First-principles data

| crystal | symmetry | case | functional | remark | formation energy from the elements [eV/atom] | experiment |
|---|---|---|---|---|---|---|
| rhombohedral Y4AuCu2Zn | R-3m | - | r2SCAN meta-GGA | - | -0.46 | - |
| rhombohedral SrAu2Cu | R-3m | - | r²SCAN+SOC | doubtful: it includes the strain energy of another functional's geometry | -0.50 | - |
| monoclinic Ge8Sn4SeSTe10 | Cm | - | SOGGA | doubtful: it includes the strain energy of another functional's geometry | -0.18 | - |
| monoclinic Sc8C2N3 | C2/m | - | mBEEF | doubtful: it includes the strain energy of another functional's geometry | -1.21 | - |
| tetragonal Ta3Nb4 | I4/mmm | - | BEEF-vdW | doubtful: it includes the strain energy of another functional's geometry | 0.00 | - |
| monoclinic B5As3Sb2 | C2 | - | GGA-PBEsol | - | 0.15 | - |
| rhombohedral La3SeO3 | R-3 | - | SevenNet-0 (machine-learned potential) | - | -3.09 | - |
| tetragonal AgCuHgSiS4 | I-4 | - | r2SCAN meta-GGA | - | -0.47 | - |
| tetragonal Sc4AsTe3 | I4/mmm | - | HSE06 hybrid DFT | doubtful: it includes the strain energy of another functional's geometry | -1.34 | - |
| tetragonal Mg4HfAg5 | P4/mmm | - | MACE-MPA-0 (machine-learned potential) | - | -0.19 | - |
| Cu10Sn3 | P63/m | - | SOGGA | doubtful: it includes the strain energy of another functional's geometry | -0.05 | - |
| CdPSe2S | C2/m | sheet, 1 layer | r²SCAN+D3(BJ) | - | -0.42 | - |
| tetragonal YRh2As2 | P4/nmm | - | PET-MAD-S 1.6 (machine-learned potential) | - | -0.95 | - |
| Hg2Mo2NiIr3 | I4mm | - | r2SCAN meta-GGA | - | 0.03 | - |
| orthorhombic Mg8Au3Sn2 | Cmmm | - | PET-MAD-S 1.6 (machine-learned potential) | - | -0.37 | - |
| Hf4ZrS8Te2 | C2/m | sheet, 1 layer | vdW-DF2 | doubtful: it includes the strain energy of another functional's geometry | -1.53 | - |
| orthorhombic W3S4TeSe | Imm2 | - | r²SCAN+D3(BJ) | doubtful: it includes the strain energy of another functional's geometry | -0.72 | - |
| tetragonal Hf3V3Nb2Co4 | I4/mmm | - | HSE06 hybrid DFT | doubtful: it includes the strain energy of another functional's geometry | -0.12 | - |
| rhombohedral Ga3AlN2P2 | R3m | - | DFT-LDA | doubtful: it includes the strain energy of another functional's geometry | -0.41 | - |
| orthorhombic Ga3NPAs | Imm2 | - | AM05 | doubtful: it includes the strain energy of another functional's geometry | -0.24 | - |
| trigonal NiTi | P31m | - | r2SCAN meta-GGA | - | -0.38 | NiTi (phase not stated): formation enthalpy = -0.35135 eV/atom (298 K) |
| ilmenite-type CuVO3 | R-3 | - | GGA-PBEsol | - | -1.81 | - |
| monoclinic La4B2N5 | C2/m | - | PBEsol+D3(BJ) | doubtful: it includes the strain energy of another functional's geometry | -1.54 | - |
| tetragonal Fe4Co7Pt3 | P4mm | - | HSE06 hybrid DFT | - | -0.41 | - |